First-principles data

Within r²SCAN+rVV10, monoclinic NbOI₂Cl in C2, no. 5 is found to have an electrons per atom (filled shells, Nb 4d) of 3.1, a band centre from the valence band top (filled shells, Nb 4d) of -3.58 eV, an electrons per atom (filled shells, O 2p) of 4.7, a band centre from the valence band top (filled shells, O 2p) of -3.87 eV, an electrons per atom (filled shells, I 5p) of 5.1 and a band centre from the valence band top (filled shells, I 5p) of -1.57 eV.
Within r²SCAN, Cs2CaF4 in I4/mmm is found to have an electrons per atom (filled shells, Cs 5p) of 5.9, a band centre from the valence band top (filled shells, Cs 5p) of -4.85 eV, an electrons per atom (filled shells, F 2p) of 5.8 and a band centre from the valence band top (filled shells, F 2p) of -0.69 eV.
C3H4KN9O3 in P-1 was studied in r²SCAN+rVV10, where its electrons per atom (filled shells, K 3p) equals 6.0, its band centre from the valence band top (filled shells, K 3p) equals -10.52 eV, its electrons per atom (filled shells, C 2p) equals 2.4, its band centre from the valence band top (filled shells, C 2p) equals -5.20 eV, its electrons per atom (filled shells, O 2p) equals 4.6 and its band centre from the valence band top (filled shells, O 2p) equals -3.00 eV.
Within r²SCAN, NbFe4Cu in F-43m is found to have an electrons per atom (filled shells, Nb 4d) of 4.4, a band centre from the Fermi level (filled shells, Nb 4d) of -2.54 eV, an electrons per atom (filled shells, Fe 3d) of 6.8, a band centre from the Fermi level (filled shells, Fe 3d) of -2.42 eV, an electrons per atom (filled shells, Cu 3d) of 9.7 and a band centre from the Fermi level (filled shells, Cu 3d) of -2.94 eV.
Within r²SCAN+rVV10, monoclinic C₁₅H₁₇NO in P2₁, no. 4 is found to have an electrons per atom (filled shells, N 2p) of 3.5 and a band centre from the valence band top (filled shells, N 2p) of -4.69 eV.
AlGeF5 in Immm was studied in r²SCAN, where its electrons per atom (filled shells, Al 3p) equals 0.5, its band centre from the valence band top (filled shells, Al 3p) equals -5.17 eV, its electrons per atom (filled shells, Ge 4s) equals 1.9, its band centre from the valence band top (filled shells, Ge 4s) equals -4.02 eV, its electrons per atom (filled shells, Ge 4p) equals 0.7 and its band centre from the valence band top (filled shells, Ge 4p) equals -4.92 eV.
Within r²SCAN, La2FeB10 in Pbam is found to have an electrons per atom (filled shells, B 2p) of 2.4 and a band centre from the Fermi level (filled shells, B 2p) of -4.73 eV.
orthorhombic InSc₃ in Pmmn, no. 59 was studied in r²SCAN, where its electrons per atom (filled shells, Sc 3d) equals 1.8, its band centre from the Fermi level (filled shells, Sc 3d) equals -1.05 eV, its electrons per atom (filled shells, In 5s) equals 1.2, its band centre from the Fermi level (filled shells, In 5s) equals -5.92 eV, its electrons per atom (filled shells, In 5p) equals 2.9 and its band centre from the Fermi level (filled shells, In 5p) equals -1.98 eV.
RbAgF3 in I4/mcm was studied in r²SCAN, where its electrons per atom (filled shells, Rb 4p) equals 6.0, its band centre from the Fermi level (filled shells, Rb 4p) equals -9.39 eV, its electrons per atom (filled shells, Ag 4d) equals 9.4, its band centre from the Fermi level (filled shells, Ag 4d) equals -2.94 eV, its electrons per atom (filled shells, F 2p) equals 5.7 and its band centre from the Fermi level (filled shells, F 2p) equals -3.83 eV.
orthorhombic ThAgTlSe₃ in Cmcm, no. 63 was studied in r²SCAN+rVV10, where its electrons per atom (filled shells, Tl 6s) equals 1.9, its band centre from the valence band top (filled shells, Tl 6s) equals -4.36 eV, its electrons per atom (filled shells, Tl 6p) equals 0.9, its electrons per atom (filled shells, Ag 4d) equals 9.8, its band centre from the valence band top (filled shells, Ag 4d) equals -3.81 eV and its electrons per atom (filled shells, Th 6d) equals 2.3.
Within r²SCAN, cubic ZnSrBaGe in F4̄3m, no. 216 is found to have an electrons per atom (filled shells, Ge 4p) of 4.1 and a band centre from the Fermi level (filled shells, Ge 4p) of -1.21 eV.
Within r²SCAN+rVV10, monoclinic ReRb₂Br₄F₂ in C2/m, no. 12 is found to have an electrons per atom (filled shells, Rb 4p) of 6.0, a band centre from the valence band top (filled shells, Rb 4p) of -10.05 eV, an electrons per atom (filled shells, Re 5d) of 4.9, a band centre from the valence band top (filled shells, Re 5d) of -3.06 eV, an electrons per atom (filled shells, Br 4p) of 5.4 and a band centre from the valence band top (filled shells, Br 4p) of -2.55 eV.
Within r²SCAN+U+rVV10, monoclinic VHg₃Se₂F₆ in C2/m, no. 12 is found to have an electrons per atom (filled shells, Hg 5d) of 9.9, a band centre from the valence band top (filled shells, Hg 5d) of -6.27 eV, an electrons per atom (filled shells, V 3d) of 2.7, a band centre from the valence band top (filled shells, V 3d) of -4.00 eV, an electrons per atom (filled shells, Se 4p) of 4.6 and a band centre from the valence band top (filled shells, Se 4p) of -2.79 eV.
Within r²SCAN, orthorhombic CuNiCa in Imma, no. 74 is found to have an electrons per atom (filled shells, Ni 3d) of 9.1, a band centre from the Fermi level (filled shells, Ni 3d) of -1.52 eV, an electrons per atom (filled shells, Cu 3d) of 9.8 and a band centre from the Fermi level (filled shells, Cu 3d) of -3.27 eV.
Within r²SCAN, Pd6Al2P in P-62m is found to have an electrons per atom (filled shells, Pd 4d) of 9.3, a band centre from the Fermi level (filled shells, Pd 4d) of -3.21 eV, an electrons per atom (filled shells, Al 3p) of 2.1, a band centre from the Fermi level (filled shells, Al 3p) of -3.58 eV, an electrons per atom (filled shells, P 3p) of 3.5 and a band centre from the Fermi level (filled shells, P 3p) of -5.28 eV.
Within r²SCAN+U, monoclinic Pb₂CuP₂O₈ in C2/m, no. 12 is found to have an electrons per atom (filled shells, Pb 6s) of 1.9, a band centre from the valence band top (filled shells, Pb 6s) of -4.83 eV, an electrons per atom (filled shells, Pb 6p) of 0.8, a band centre from the valence band top (filled shells, Pb 6p) of -3.27 eV, an electrons per atom (filled shells, Cu 3d) of 9.2 and a band centre from the valence band top (filled shells, Cu 3d) of -3.34 eV.
monoclinic RhBa₂OF₆ in Cc, no. 9 was studied in r²SCAN, where its electrons per atom (filled shells, F 2p) equals 5.7 and its band centre from the valence band top (filled shells, F 2p) equals -3.58 eV.
orthorhombic GaCaF₅ in P2₁2₁2₁, no. 19 was studied in r²SCAN, where its electrons per atom (filled shells, Ga 4s) equals 0.4, its band centre from the valence band top (filled shells, Ga 4s) equals -4.89 eV, its electrons per atom (filled shells, Ga 4p) equals 0.5, its band centre from the valence band top (filled shells, Ga 4p) equals -2.88 eV, its electrons per atom (filled shells, F 2p) equals 5.7 and its band centre from the valence band top (filled shells, F 2p) equals -1.42 eV.
NiNb2Te2O10 in P-1 was studied in r²SCAN+U, where its electrons per atom (filled shells, Ni 3d) equals 8.2, its band centre from the valence band top (filled shells, Ni 3d) equals -2.26 eV, its electrons per atom (filled shells, Nb 4d) equals 2.5, its band centre from the valence band top (filled shells, Nb 4d) equals -3.70 eV, its electrons per atom (filled shells, Te 5s) equals 1.4 and its band centre from the valence band top (filled shells, Te 5s) equals -8.18 eV.
LaGaN in Cmcm was studied in r²SCAN, where its electrons per atom (filled shells, Ga 4p) equals 1.8, its band centre from the Fermi level (filled shells, Ga 4p) equals -3.29 eV, its electrons per atom (filled shells, N 2p) equals 4.0 and its band centre from the Fermi level (filled shells, N 2p) equals -3.51 eV.
Within r²SCAN, tetragonal SnGaRhNiLa in P4/nmm, no. 129 is found to have an electrons per atom (filled shells, Sn 5s) of 1.3, a band centre from the Fermi level (filled shells, Sn 5s) of -7.88 eV, an electrons per atom (filled shells, Sn 5p) of 2.7 and a band centre from the Fermi level (filled shells, Sn 5p) of -2.95 eV.
tetragonal Co₄ScBaP₄ in P4/mmm, no. 123 was studied in r²SCAN, where its electrons per atom (filled shells, P 3p) equals 3.9 and its band centre from the Fermi level (filled shells, P 3p) equals -4.78 eV.
Within r²SCAN, monoclinic Zn₃Rh₂Ca₂ in C2/m, no. 12 is found to have an electrons per atom (filled shells, Rh 4d) of 9.0, a band centre from the Fermi level (filled shells, Rh 4d) of -2.10 eV, an electrons per atom (filled shells, Zn 3d) of 10 and a band centre from the Fermi level (filled shells, Zn 3d) of -7.25 eV.
YMg2Bi2 in P-3m1 was studied in r²SCAN+rVV10, where its electrons per atom (filled shells, Y 4d) equals 2.2, its band centre from the Fermi level (filled shells, Y 4d) equals -2.72 eV, its electrons per atom (filled shells, Bi 6s) equals 1.7, its band centre from the Fermi level (filled shells, Bi 6s) equals -12.13 eV, its electrons per atom (filled shells, Bi 6p) equals 4.5 and its band centre from the Fermi level (filled shells, Bi 6p) equals -3.65 eV.
cubic Cu₃Dy₃Sb₄ in I4̄3d, no. 220 was studied in r²SCAN, where its electrons per atom (filled shells, Dy 5d) equals 2.2, its band centre from the valence band top (filled shells, Dy 5d) equals -2.83 eV, its electrons per atom (filled shells, Cu 3d) equals 9.7, its band centre from the valence band top (filled shells, Cu 3d) equals -3.59 eV, its electrons per atom (filled shells, Sb 5s) equals 1.6 and its band centre from the valence band top (filled shells, Sb 5s) equals -9.57 eV.
Fr2CaTe2 in Ibam was studied in r²SCAN+rVV10, where its electrons per atom (filled shells, Te 5s) equals 1.9, its band centre from the valence band top (filled shells, Te 5s) equals -9.42 eV, its electrons per atom (filled shells, Te 5p) equals 5.3 and its band centre from the valence band top (filled shells, Te 5p) equals -0.79 eV.
monoclinic Cu₂SbCl₆ in C2, no. 5 was studied in r²SCAN+U+rVV10, where its electrons per atom (filled shells, Cu 3d) equals 9.6, its band centre from the valence band top (filled shells, Cu 3d) equals -2.50 eV, its electrons per atom (filled shells, Sb 5s) equals 1.9, its band centre from the valence band top (filled shells, Sb 5s) equals -7.65 eV, its electrons per atom (filled shells, Sb 5p) equals 2.0 and its electrons per atom (filled shells, Cl 3p) equals 5.5.
orthorhombic Ga₂PdSc₆ in Immm, no. 71 was studied in r²SCAN, where its electrons per atom (filled shells, Sc 3d) equals 1.8, its band centre from the Fermi level (filled shells, Sc 3d) equals -1.07 eV, its electrons per atom (filled shells, Pd 4d) equals 9.2, its band centre from the Fermi level (filled shells, Pd 4d) equals -3.32 eV, its electrons per atom (filled shells, Ga 4s) equals 1.2 and its band centre from the Fermi level (filled shells, Ga 4s) equals -6.31 eV.
monoclinic C₁₂H₁₆Cl₄N₂Pd in C2/m, no. 12 was studied in r²SCAN+rVV10, where its electrons per atom (filled shells, C 2p) equals 2.8, its band centre from the valence band top (filled shells, C 2p) equals -5.44 eV, its electrons per atom (filled shells, Cl 3p) equals 5.5 and its band centre from the valence band top (filled shells, Cl 3p) equals -2.00 eV.
monoclinic Zn₂CuLa₂ in C2/m, no. 12 was studied in r²SCAN, where its electrons per atom (filled shells, Zn 3d) equals 9.9 and its band centre from the Fermi level (filled shells, Zn 3d) equals -7.33 eV.
tetragonal Ni₁₁Ge₂Se₄ in P4mm, no. 99 was studied in r²SCAN+rVV10, where its electrons per atom (filled shells, Se 4p) equals 4.5 and its band centre from the Fermi level (filled shells, Se 4p) equals -4.73 eV.
orthorhombic TlLi₂F₅ in Cmcm, no. 63 was studied in r²SCAN, where its electrons per atom (filled shells, Tl 6s) equals 0.6, its band centre from the valence band top (filled shells, Tl 6s) equals -4.68 eV, its electrons per atom (filled shells, Tl 6p) equals 0.5, its band centre from the valence band top (filled shells, Tl 6p) equals -2.53 eV, its electrons per atom (filled shells, F 2p) equals 5.7 and its band centre from the valence band top (filled shells, F 2p) equals -1.49 eV.